Simulation summary

Q: What does ωB97M-V/SMD//B3LYP-D4 give for the first intermediate in the aqueous oxidation of the Ge-Si bond of Ge(SiH3)2(OH)-SiH3 (a cluster model of SiGe) by H2O2 (3 further explicit waters, etchant at 1 mol/L, multistep oxidation; at this point: with the bond whole)?
A: The WBI(Ge–Si_leaving) is 0.89, the central Ge atomic charge (IAO) is 0.22 e and the IAO partial charge of the leaving silicon atom is 0.61 e.

Task: estimate the ωB97M-V/SMD//B3LYP-D4 result for the transition state in the aqueous oxidation of the Ge-Si bond of GeH(SiH3)2-SiH3 (a cluster model of SiGe) by H2SO5 (3 further explicit waters, etchant at 1 mol/L, its parts already together, one-step oxidation; at this point: Ge-O forms, Si-O forms, Ge-Si breaks, O-O breaks and H transfer) (remark: probably too high, as this functional overestimates saddles with a long O-O bond).
Answer: WBI(Ge–Si_leaving) 0.77, central Ge atomic charge (IAO) -0.08 e, IAO partial charge of the leaving silicon atom 0.55 e and Wiberg bond index (WBI) for the incipient Ge–O bond 0.14

Task: estimate the ωB97M-V/SMD//B3LYP-D4 result for the first transition state in the aqueous oxidation of the Ge-Si bond of Ge(OH)-Si at a corner of a ten-atom cage cut from silicon and capped with H, as on a (111) face, with Si elsewhere (a cluster model of SiGe) by peracetic acid (3 further explicit waters, etchant at 1 mol/L, multistep oxidation; at this point: Si-O forms).
Answer: WBI(Ge–Si_leaving) 0.95, central Ge atomic charge (IAO) 0.28 e and IAO partial charge of the leaving silicon atom 0.37 e

Q: What does ωB97M-V/SMD//B3LYP-D4 give for the second transition state in the aqueous oxidation of the Ge-Si bond of Ge(OH)2-Si on an edge of a ten-atom cage cut from silicon and capped with H, as on a (100) face, with Si elsewhere (a cluster model of SiGe) by peracetic acid (3 further explicit waters, etchant at 1 mol/L, multistep oxidation; at this point: Ge-O forms, Ge-Si breaks and O-O breaks)?
A: The WBI(Ge–Si_leaving) is 0.64, the central Ge atomic charge (IAO) is 0.71 e, the IAO partial charge of the leaving silicon atom is 0.45 e and the Wiberg bond index (WBI) for the incipient Ge–O bond is 0.11.

Task: estimate the ωB97M-V/SMD//B3LYP-D4 result for the first intermediate in the aqueous oxidation of the Ge-Si bond of GeH(OH)2-SiH3 (a cluster model of SiGe) by H2SO5 (3 further explicit waters, etchant at 1 mol/L, its parts already together, multistep oxidation; at this point: with the bond whole).
Answer: WBI(Ge–Si_leaving) 0.76, central Ge atomic charge (IAO) 0.88 e and IAO partial charge of the leaving silicon atom 0.67 e

Q: What does ωB97M-V/SMD//B3LYP-D4 give for the third transition state in the aqueous oxidation of the Ge-Si bond of GeH(SiH3)(OH)-SiH3 (a cluster model of SiGe) by H2O2 with HCl (3 further explicit waters, etchant at 1 mol/L, its parts already together, multistep oxidation; at this point: Ge-O forms, O-O breaks and H transfer)?
A: The WBI(Ge–Si_leaving) is 0.23, the central Ge atomic charge (IAO) is 0.15 e, the IAO partial charge of the leaving silicon atom is 0.91 e and the Wiberg bond index (WBI) for the incipient Ge–O bond is 0.09.

Q: What does ωB97M-V/SMD//B3LYP-D4 give for the first intermediate of Ge-Si bond rupture in Ge(SiH3)2(OH)-SiH3 (cluster representation of SiGe) by OH⁻ and N(CH3)4⁺ in water (3 further explicit waters, etchant at 1 mol/L, its parts already together, associative path; at this point: adduct)?
A: The WBI(Ge–Si_leaving) is 0.96, the central Ge atomic charge (IAO) is 0.34 e and the IAO partial charge of the leaving silicon atom is 0.43 e.